At the DFT (PBEsol) level, a neutral missing silicon atom in Sc6PdSi2 (No. 157) (27-atom cell) shows an average DOS within approximately ±0.4 eV of the Fermi level of 1.305 states/eV per atom.
According to r2SCAN meta-GGA, nitrogen at the oxygen position in La2Y2Ge2O (No. 139) (1 in 5) has a substitution energy E_sub of 2.45 eV.